DFT results

Within HSE06, Tl2Se5 in C2/m is found to have an E_form of -0.15 eV atom⁻¹.